GGA-PBEsol run on CdPbSSe [R3m, #160] finished: a-axis length = 4.067 Å, lattice constant c = 19.89 Å, mass per unit volume = 7.528 g/cc, avg. NN distance rNN = 2.809 Å, shortest Se–X distance (X in the first shell) = 2.832 Å, maximum distance from Se to its first-shell neighbors = 3.002 Å